First-principles data

- GaN, B-F pair (BGa–FN), charge +2, Cs symmetry, local vibrational mode: the 7th highest of 9, in a phonon gap: DFT-r2SCAN fractional contribution of the defect's boron atom to the kinetic energy of the mode 0.25, fractional contribution to the mode's kinetic energy from the larger contributor of 2 nitrogen atoms 1.53 Å from the defect's boron 0.20, modal KE fraction (N neighbour, 1.52 Å from defect B) 0.18, fraction of the mode's kinetic energy on an N atom 1.53 Å from the defect's B (smaller fraction of 2 such atoms) 0.17, angle between the c axis and the displacement of the defect B atom 51 °
- beta-Si3N4 [P6_3/m], Si-Ti pair (SiN–TiSi), charge +3, Cs symmetry, local vibrational mode: the 4th highest of 4, mostly of atoms other than the defect's Si, in a phonon gap: DFT-r2SCAN (remark: may lie within the host's longitudinal optical band) modal KE fraction (N neighbour, 1.89 Å from defect Si) 0.58, modal KE fraction (N neighbour, 1.67 Å from defect Si) 0.05, fraction of the mode's kinetic energy on one Si atom 2.50 Å from the defect Si atom 0.04, fractional contribution to the mode's kinetic energy from the larger contributor of 2 nitrogen atoms 1.73 Å from the defect's silicon 0.03, fraction of the mode's kinetic energy on an N atom 1.73 Å from the defect's Si (smaller fraction of 2 such atoms) 0.02
- 4H-SiC, C-O pair (C_i–O_i), 4H polytype, charge +2, Cs symmetry, local vibrational mode: the 2nd highest of 6 found about its light atoms: DFT-r2SCAN (remark: further local modes may be missing) fractional contribution of the defect's carbon atom to the kinetic energy of the mode 0.46, fraction of the mode's kinetic energy on one C atom 1.43 Å from the defect C atom 0.41, fractional contribution of the defect's oxygen atom to the kinetic energy of the mode 0.04, squared amplitude of the normalized mass-weighted eigenvector on a Si atom 1.74 Å from the defect O 0.04, fraction of the mode's kinetic energy on one C atom 1.39 Å from the defect C atom 0.02, angle between the c axis and the displacement of the defect C atom 77 °
- diamond cubic Si [Fd-3m], interstitial C next to interstitial N, charge -1, Cs symmetry, local vibrational mode: the 6th highest of 6, mostly of atoms other than the defect's N and C: DFT-r2SCAN squared amplitude of the normalized mass-weighted eigenvector on a Si atom 1.74 Å from the defect N 0.23, squared amplitude of the normalized mass-weighted eigenvector on a Si atom 1.77 Å from the defect C 0.22, squared amplitude of the normalized mass-weighted eigenvector on a Si atom 1.71 Å from the defect N 0.21, squared amplitude of the normalized mass-weighted eigenvector on a Si atom 1.77 Å from the defect N 0.17
- monoclinic ZrO2 [P2_1/c], O self-interstitial (O_i), charge 0, at a 3-fold site of O, C1 symmetry, local vibrational mode: the only one, mainly a stretch of O-O: DFT-r2SCAN normalised kinetic energy distribution (KED) weight in the mode for a neighbouring O atom 1.48 Å away from the defect's O 0.51, fractional contribution of the defect's oxygen atom to the kinetic energy of the mode 0.49
- alpha-quartz SiO2, C interstitial (C_i), charge -1, C1 symmetry, local vibrational mode: the highest of 2, mainly a stretch of O-C: DFT-r2SCAN fractional contribution of the defect's carbon atom to the kinetic energy of the mode 0.50, modal KE fraction (O neighbour, 1.34 Å from defect C) 0.39, angle between the c axis and the displacement of the defect C atom 60 °
- InGaZnO4 [P2/m], Sn on In's site next to interstitial O, Ga and Zn ordered in rows, charge +1, C1 symmetry, local vibrational mode: the only one, mainly a stretch of O-O: DFT-r2SCAN (remark: the structure may be metastable in r2SCAN) normalised kinetic energy distribution (KED) weight in the mode for a neighbouring O atom 1.44 Å away from the defect's O 0.54, fractional contribution of the defect's oxygen atom to the kinetic energy of the mode 0.45
- zinc-blende GaAs [F-43m], N on As's site next to interstitial H, charge +1, C3v symmetry, local vibrational mode: the 2nd highest of 4, a bend or wag of H across its bond to N, 2-fold degenerate: DFT-r2SCAN fractional contribution of the defect's hydrogen atom to the kinetic energy of the mode 0.92, fractional contribution of the defect's nitrogen atom to the kinetic energy of the mode 0.07
- monoclinic HfO2 [P2_1/c], F-H pair (F_O–H_i), charge 0, at a 3-fold site of O, C1 symmetry, local vibrational mode: the highest of 3: DFT-r2SCAN fractional contribution of the defect's hydrogen atom to the kinetic energy of the mode 0.97
- α-Al2O3 [R-3c], C on Al's site next to Cl on O's site, charge +2, C1 symmetry, local vibrational mode: the highest of 3, mainly a stretch of O-C: DFT-r2SCAN fractional contribution of the defect's carbon atom to the kinetic energy of the mode 0.74, fraction of the mode's kinetic energy on an O atom 1.29 Å from the defect's C (largest fraction among 3 such atoms) 0.17, proportion of the vibrational mode's kinetic energy carried by an O neighbour 1.29 Å away from the C of the defect (2nd greatest share of 3 such neighbours) 0.04, kinetic energy distribution (KED) fraction for the 3rd most contributing of 3 O atoms located 1.29 Å from the defect C 0.03, angle between the c axis and the displacement of the defect C atom 89 °
- CaF2 [Fm-3m], O-vacancy pair (OF–VF), charge 0, C2v symmetry, local vibrational mode: the highest of 3: DFT-r2SCAN fractional contribution of the defect's oxygen atom to the kinetic energy of the mode 0.73, higher of the kinetic energy distribution (KED) fractions for the 2 calcium atoms 2.21 Å from the defect's oxygen 0.04, lesser of the fractional contributions to the mode kinetic energy from the 2 Ca neighbours 2.21 Å away from the O of the defect 0.04, angle between ⟨110⟩ and the displacement of the defect O atom 0 °
- β-Ga2O3 [C2/m], C-C pair (CO–CO), charge -2, at a 3-fold site of O, Ci but nearly C2h symmetry, local vibrational mode: the highest of 3, shared by the defect's C and C: DFT-r2SCAN kinetic energy distribution (KED) fraction for one of the two C atoms in the defect 0.49, E_kin(atom)/E_kin(mode) for the other of the two C atoms in the defect 0.49